Calculated properties

Calculations on W2Tl2O7 (space group No. 38) with r2SCAN+rVV10 yield a formation enthalpy of -1.91 eV atom⁻¹. With r2SCAN, we obtain for cubic CdRbF3 a formation enthalpy of -2.71 eV atom⁻¹. Calculations on Rb5As4 (space group No. 12) with r2SCAN yield a formation enthalpy of -0.55 eV atom⁻¹. Measurements on VKO3 (Pbcm) find a formation enthalpy of -1170 kJ/mol (orthorhombic). Calculations on VKO3 (space group No. 57) with r2SCAN+rVV10 yield a formation enthalpy of -2.57 eV atom⁻¹. Calculations on SnPdNa (space group No. 62) with r2SCAN yield a formation enthalpy of -0.44 eV atom⁻¹. Calculations on Hg4CuMg6 (space group No. 72) with r2SCAN yield a formation enthalpy of -0.13 eV atom⁻¹. Experiment gives HgF (I4/mmm) a formation enthalpy of -492 kJ/mol for Hg2F2, or -1.27 eV/atom (tetragonal, 298 K). With r2SCAN+D4, we obtain for HgF (space group I4/mmm) a formation enthalpy of -1.37 eV atom⁻¹. Calculations on PtSrP (space group No. 198) with r2SCAN yield a formation enthalpy of -1.26 eV atom⁻¹. Calculations on Ti4K2O9 (space group No. 12) with r2SCAN+rVV10 yield a formation enthalpy of -3.16 eV atom⁻¹. In experiments on CsH (NaCl type, Fm-3m), the formation enthalpy is -0.259 eV/atom (298 K). Calculations on CsH (space group No. 109) with r2SCAN yield a formation enthalpy of -0.23 eV atom⁻¹. As measured, NiH (Fm-3m) has a formation enthalpy of -4.4 kJ/mol. Calculations on NiH (space group No. 194) with r2SCAN yield a formation enthalpy of 0.00 eV atom⁻¹. Calculations on Na2Tl2SiSe4 (space group P21) with r2SCAN+rVV10 yield a formation enthalpy of -0.82 eV atom⁻¹. Calculations on Cs2Pb2O3 (space group Pmmn) with r2SCAN+rVV10 yield a formation enthalpy of -1.43 eV atom⁻¹. With r2SCAN, we obtain for BeNi4La (space group No. 187) a formation enthalpy of -0.26 eV atom⁻¹. With r2SCAN, we obtain for GaPdRhHf (space group No. 216) a formation enthalpy of -0.81 eV atom⁻¹. With r2SCAN, we obtain for WPb2O5 (space group No. 9) a formation enthalpy of -1.86 eV atom⁻¹.